DFT results

With HSE, we obtain for Hf0.5Zr0.5O2:Y,Ge (P21/c monoclinic), Y on 6.25% and Ge on 3.12% of cation sites, compensating vacancies on 1.56% of O sites (stress-free, one quasi-random Zr15Hf14Y2GeO63 cell) (remark: not checked against measurements) a calculated Eg (counting any defect levels) of 5.4 eV. Calculations on an O atom (bonded to 1 Ga and 3 Zn at 1.78 to 2.38 Å) in amorphous mixed oxide of indium, gallium and zinc in the atomic proportions 1:1:4 (defect-free, quenched sample 3) with r²SCAN (remark: such values missed their lab check; a learned potential made the glass) yield an oxygen-17 quadrupolar coupling C_Q of -4.48 MHz and an asymmetry parameter of the nuclear quadrupole interaction of 0.64.